Calculated properties

crystal; space group; method; lowest optical phonon frequency at Γ (imaginary shown as negative) [cm⁻¹]
TiNbGaC; #186; PET-MAD-S 1.6 (machine-learned potential); 88.53